Computed values

Q: What does LAK on r2SCAN geometries give for an O atom (bonded to 3 In and 1 Zn; 2.61 Å from the defect) at an O vacancy (charge 0; the missing O was bonded to 1 In and 2 Ga; nearest metals Ga at 1.4 Å, Ga at 1.5 Å, In at 2.3 Å, In at 3.3 Å and In at 3.7 Å) in InGaZnO$_{4}$ quenched into the amorphous state at 270 K ps⁻¹ (remark: such values missed their lab check; a learned potential made the glass; includes a lasting rearrangement of the glass)?
A: The nuclear quadrupole coupling constant C_Q of ¹⁷O is -2.34 MHz.

Task: estimate the PBEsol on HSE06 geometries result for the model's 3 Si atoms bonded to three N and one H in the amorphous Si3N4 in a stack of structural model 2 of the SiO$_{2}$ film on Si$_{3}$N$_{4}$ (remark: atoms' shifts narrowly missed their lab check; one small model of the interface; the frozen core made Si's shifts 12% too large in test molecules).
Answer: site-averaged Si 2p XPS binding energy shift from the mean peak position inside the amorphous Si$_{3}$N$_{4}$ (initial-state approximation) -0.22 eV, minimum Si 2p binding-energy shift in the initial-state approximation, referenced to the mean line inside the amorphous Si$_{3}$N$_{4}$ layer -0.79 eV and Si 2p ΔBE_max (initial state, vs. a-Si$_{3}$N$_{4}$ interior mean) 0.20 eV

Q: What does ωB97M-V/SMD//B3LYP-D4 give for aqueous-phase Si–Br cleavage through NH$_{3}$ attack on a Si(SiH$_{3}$)$_{3}$–Br cluster representing silicon after halogen etching (explicit solvation by 3 further H2O, 1 mol dm⁻³ etchant, by an associative mechanism) (remark: this method missed its lab check)?
A: The activation free energy at 25 °C (largest rise from the reactants or any earlier minimum) is 40.5 kJ mol⁻¹, the log10 of the pseudo-first-order Eyring rate constant per bond in s⁻¹ at 25 °C and 1 mol/L etchant is 5.7 and the log10 of the dilute-limit bimolecular TST rate constant per bond in M⁻¹ s⁻¹ at 25 °C is 5.7.

Q: What does HSE06 hybrid DFT give for the fluorine-on-oxygen substitutional defect in amorphous indium-gallium-zinc oxide (In:Ga:Zn molar ratio of 2:1:2) (O site with Zn–O = 1.98 Å and In–O = 2.08, 2.09 Å before defect formation, E$_{F}$ = E$_{CBM}$, chemical potentials from ½F$_{2}$ and ½O$_{2}$) (remark: a learned potential made the glass; not checked against measurements; one site in one model)?
A: The formation energy in charge state +1 is -1.37 eV and the formation energy in charge state -1 is 0.24 eV.

Q: What does r2SCAN meta-GGA give for cleavage along a (110) plane decorated with H interstitials in In1 P1 [F$\bar{4}$3m, no. 216] (H sheet density 8.11 nm⁻² (2 per primitive in-plane cell), no net charge, cleaved between atomic layers 2.09 Å apart, mixed In/P termination on each side) (remark: the guests' form in the crystal is probably only metastable; on a k-mesh that may miss the band edges)?
A: The calculated energy gap E$_{g}$ with the separation across the cleavage plane rigidly increased by 0.25 Å is 0.86 eV, the calculated energy gap E$_{g}$ with the separation across the cleavage plane rigidly increased by 0.45 Å is 0.77 eV, the calculated energy gap E$_{g}$ with the separation across the cleavage plane rigidly increased by 0.65 Å is 0.71 eV, the calculated energy gap E$_{g}$ with the separation across the cleavage plane rigidly increased by 0.9 Å is 0.63 eV, the calculated energy gap E$_{g}$ with the separation across the cleavage plane rigidly increased by 1.4 Å is 0.50 eV and the calculated energy gap E$_{g}$ with the separation across the cleavage plane rigidly increased by 2.2 Å is 0.45 eV.

Task: estimate the r2SCAN meta-GGA result for a Vac$_\text{Al}$ center in Al3 Zr1 [Pm$\bar{3}$m, no. 221] (remark: not checked against measurements).
Answer: migration activation volume 2.8 Å^3, harmonic transition state theory (hTST) attempt frequency 4.2 THz and absolute value of the saddle-point imaginary phonon frequency 4.2 THz

Task: estimate the PBE0-D3(BJ) result for the gas-phase reaction AlH2(CH3CH(CH3)O) → AlH2 + CH3CH(CH3)O (remark: not checked against measurements).
Answer: molar reaction enthalpy at 298 K 459.4 kJ mol⁻¹ and reaction entropy change, ΔS$_{r}$, at 298 K and 1 bar 163 J/(mol K)

Task: estimate the rev-vdW-DF2 result for the surface reaction IrH(PF$_{3}$)$_{3}$_ads → Ir(PF$_{3}$)$_{3}$_ads + H_ads on IrAl(110), Al/Ir termination (remark: this method puts whole depositions too far uphill).
Answer: ΔE$_{rxn}$ (species adsorbed separately) -0.15 eV

Task: estimate the LAK on r2SCAN geometries result for an O atom (bonded to 2 In and 2 Zn; 3.74 Å from the defect) at an O vacancy holding two H (charge 0; as two H on metals; the missing O was bonded to 3 In and 1 Zn; nearest metals In at 2.1 Å, Zn at 2.3 Å, In at 2.5 Å, In at 2.6 Å and Zn at 3.4 Å) in a-InGaZnO (In:Ga:Zn = 1:1:2) (remark: such values missed their lab check; a learned potential made the glass; includes a lasting rearrangement of the glass).
Answer: nuclear quadrupole coupling constant C_Q of ¹⁷O -1.61 MHz

Q: What does r2SCAN meta-GGA give for Hf$_{0.5}$Zr$_{0.5}$O$_{2}$ (polar orthorhombic Pca2₁) doped with Be on 9.38% of the cation sublattice and charge-balanced by vacancies on 4.69% of O sites (cell and ions relaxed to zero stress, single Zr$_{15}$Hf$_{14}$Be$_{3}$O$_{61}$ SQS cell) (remark: not checked against measurements)?
A: The tr(ε$_{∞}$)/3 is 4.65.

Task: estimate the DFT (PBEsol) result for a single Ir adatom on bare hexagonal La2O3(0001) (reactive adsorption included) (remark: the same calculation in r2SCAN+rVV10 missed its lab check; it reacts with the surface, and a lower structure may well be missing).
Answer: E$_{b}$ = E$_{slab}$ + E$_{atom}$ − E$_{slab}$+atom 3.85 eV

Q: What does r2SCAN + T-matrix and Boltzmann transport give for carbon-site erbium in beta-silicon carbide (charge +3, Er relaxed off the site, like an interstitial beside a vacancy, no free-carrier scattering) (remark: this method missed its lab check on dopants that give free carriers; the defect's scattering is probably a little low; may not be converged in the phonon mesh)?
A: The phononic thermal conductivity at 300 K with 1 × 10¹⁷ defects per cubic centimeter is 500 W/(m·K), the lattice component of the thermal conductivity at 300 K with 1 × 10¹⁸ defects per cm³ is 465 W/(m·K), the phonon thermal conductivity at 300 K and a defect density of 1 × 10¹⁹ cm⁻³ is 323 W/(m·K) and the lattice thermal conductivity at 300 K for a defect concentration of 1 × 10²⁰ cm⁻³ is 119 W/(m·K).